Computed values

[LAK on r2SCAN geometries] silicon (space group Fd-3m) substitutionally doped with nitrogen to 7.7×10²⁰ atoms/cm³ (1.56 atomic percent), periodic impurity array (q = 0), undoped r2SCAN latt. params., site sym. 3m, w/o SOC (remark: not checked against measurements; another form is close in energy, and other methods may prefer it; other states lie between the host-like edges): theoretical Δ(E_C − E_V) on doping for the host-like band edges = -0.040 eV
[HSE06] H interstitial in amorphous In-Ga-Zn-O (In:Ga:Zn = 1:3:6), number of atoms: 154, sample index: 6, Fermi level: CBM, reference: ½H₂ (remark: a learned potential made the glass; the activation energy is too high, to judge by measurements): E_form,min + E_mig (long-range), charge +1 = 0.45 eV
[LAK + defect scattering theory] Ni2Si (Pnma), off-center O on Si's site (remark: not checked against measurements): Tr(Δρ_0)/(3c) (c → 0) = 30.2 μΩ cm per at.%
[r²SCAN] Cu (Fm3̄m), relaxed shear on the (111) plane in the [112̄] direction at a fixed hydrostatic pressure of −2 GPa, stress and strain measured from equilibrium at that pressure: relative volume change at 13.1% shear strain = 0.3 %, relative volume change at 14% shear strain = 0.3 %, relative volume change at 15.8% shear strain = 0.3 %, relative volume change at 17.5% shear strain = 0.4 %
[transition-state theory on HSE06-D3(BJ)//r2SCAN+rVV10 with a ωB97M-V cluster correction] Ge(001)-(2×1):Cl surface, apart from the reacting sites, reaction Cl* + H* → HCl(g) (recombinative desorption) at the two atoms of one dimer (Ge-Cl and Ge-H), 2.56 nm² surface cell (remark: r2SCAN+rVV10 missed its lab check on barriers; the products lie above the transition state): log10 of the rate coefficient for crossing the barrier, in s⁻¹, at 300 °C = -2.5, log10 of the rate coefficient for crossing the barrier, in s⁻¹, at 400 °C = -0.2, log10 of the rate coefficient for crossing the barrier, in s⁻¹, at 500 °C = 1.6
[r²SCAN] amorphous phase of InGaZnO₄ (3 K/ps quench), O atom (bonded to 1 In, 1 Ga and 1 Zn; 2.64 Å from the defect) at interstitial H (charge -1; as H on metal; nearest metals Zn at 1.7 Å, Zn at 1.9 Å, In at 2.2 Å, Ga at 2.7 Å and Ga at 3.1 Å) (remark: not checked against measurements; a learned potential made the glass; usually not the lowest form at this charge; includes a lasting rearrangement of the glass; without the cell's charged background, about 0.2 eV higher per unit of positive charge; with the core hole its sign may differ): initial-state oxygen 1s core-electron binding energy minus its mean value in the film without defects = -0.53 eV, ΔE_B(O 1s, initial state) with respect to the same site in the defect-free cell = -0.12 eV
[transition-state theory on optB88-vdW//r2SCAN+rVV10] bare TiN(100) surface, reaction Hf(NMe2)4 → C8H23HfN4* + H* (by C-H scission, on the surface's metal atoms; Hf(NMe2)4 = tetrakis(dimethylamido)hafnium) at a full inhibitor layer of acetic acid (bound by AcOH → C2H3O2* + ½ H2; 5.6 per nm²), 1.78 nm² periodic slab, gas held at 10 Pa (remark: not checked against measurements; from a constrained structure, not a true saddle; its electronic state is in doubt; with estimated vibrations): Arrhenius activation energy at 250 °C, relative to the adsorbed state = 2.94 eV, log10 of the rate constant from the adsorbed state in s⁻¹ at 250 °C = -20.6
[LAK on r2SCAN geometries] amorphous In-Ga-Zn oxide (In:Ga:Zn = 4:2:3), In atom (bonded to 6 O; 2.77 Å from the defect) at interstitial H (charge +1; as a hydroxyl; nearest metals In at 2.7 Å, Ga at 2.7 Å, In at 2.8 Å, In at 2.8 Å and Ga at 3.2 Å) (remark: such values missed their lab check, which had only other elements; a learned potential made the glass): ¹¹⁵In NMR quadrupolar coupling parameter C_Q = -204 MHz
[scalar-relativistic MP2] pair of neutral Ba and Pt atoms in vacuum, lowest-lying state found, central collision (b = 0), energy in the centre-of-mass frame (remark: not checked against measurements): turning-point distance for a collision energy of 300 eV = 1.028 Å, turning-point distance for a collision energy of 3000 eV = 0.572 Å
[r2SCAN+rVV10] polar o-phase (Pca21) ZrO₂ (110) film with 8 layers of metal ions and vacuum on both sides, polarization along c, fluorine substituted for oxygen 2:1 on both surfaces, 2 O replaced per surface per 37 Å² cell (remark: not checked against measurements): polar displacement at the film centre normalised to bulk, projected on the bulk polarisation direction = 86 %, in-plane polar displacement of cations relative to anions at the film centre (magnitude) = 0.247 Å, magnitude of the cation off-centring relative to the anions, perpendicular to the surface, at the centre of the film = 0.000 Å
[CCSD(T)//ωB97X-D3(BJ)] the gas-phase dissociation ZrCpBr → ZrBr + Cp (remark: not checked against measurements; a ground state's spin is unsure): bond cleavage energy at 0 K = 5.24 eV
[r²SCAN] As on an interfacial Si site (coincidence interface, Si-terminated CoSi₂(111) / N-terminated WC-type TaN(0001)), substitution at the most compressed Si site, coverage one solute per 0.86 nm², 7 and 12 surface cells matched, relative rotation 10.9°, TaN strained -2.2% and -2.2% (remark: not checked against measurements; an idealized interface, with no sites tried inside the TaN; a lower structure may exist; the clean interface may be only metastable; the solute relaxes over 1 Å off that site): ΔE_seg from a substitutional site in bulk CoSi₂ (negative = attractive) = 0.73 eV